| Compound | Space group | Method | Curie-Weiss temperature by the fit to orders [K] |
|---|---|---|---|
| KVCl3 | P63/mmc | r²SCAN+U fit to orders | -535 |